Calculated properties

1. bixbyite Dy2O3, W_i defect: G0W0@r2SCAN + r2SCAN relaxation energies (remark: a lower state may be missing; spin-orbit coupling matters here, and is left out; less sure for a partly filled d or f shell; the host's gap may be too narrow; not converged with the cell's size; not checked against measurements) trap level E_t − E_v (+/0) 4.39 eV
2. the reaction CH3C(CH)N* → CH3C(C)N* + H* on Al/Ni-terminated NiAl(110): harmonic transition-state theory on optB88-vdW//rev-vdW-DF2 (remark: the same calculation in rev-vdW-DF2 missed its lab check on barriers) log10 of the forward rate coefficient in s⁻¹ at 200 °C 3.2, log10 of the forward rate coefficient in s⁻¹ at 300 °C 4.9, log10 of the forward rate coefficient in s⁻¹ at 400 °C 6.1, log₁₀(k_−1/s⁻¹), reverse step, per site with θ = 1 for each reacting adsorbate, T = 300 °C 8.3